First-principles data

Calculations on silicon dioxide (space group I4₁/amd) with PBEsol (remark: doubtful) yield an energy relative to the P1 structure of 90.92 meV/atom.
Calculations on rhombohedral potassium iodate (R3m before relaxation) with PBE yield an energy relative to the P1 structure of 5.61 meV/atom.